Computed values

Si₂CN₄ (P6₃/m) by r2SCAN+rVV10 => formation enthalpy -0.59 eV per atom